Formula & Space group & Method & Remark & K/G & Speed of longitudinal sound waves [km/s] & Transverse speed of sound [km/s] & Average sound velocity [km/s] & Characteristic Debye temperature Θ [K] & Minimum lattice thermal conductivity [W/m·K] \\
\hline
Sr$_{2}$AgZn$_{3}$Ge$_{4}$ & P-4m2, No. 115 & r²SCAN & metallic, and in good metals electrons carry most of the heat & 1.98 & 4.19 & 2.31 & 2.57 & 279 & 0.65 \\
Sc$_{3}$BSb & Pm-3m, No. 221 & r²SCAN & metallic, and in good metals electrons carry most of the heat & 1.21 & 6.42 & 4.03 & 4.44 & 488 & 1.1 \\